Computed values

YbMg$_2$Sb$_2$ (0001) surface (P$\bar{3}$m1), d$_{slab}$ = 22.2 Å by HSE03 (remark: 4f levels left out) => calculated minimum direct energy gap 2.216 eV
Hf3Zr3Si2O16 (F222) by MACE-MPA-0+D3(BJ) (machine-learned potential) => transverse wave speed c$_T$ in a polycrystalline solid 3.494 km/s, Debye temperature from elastic constants 530.7 K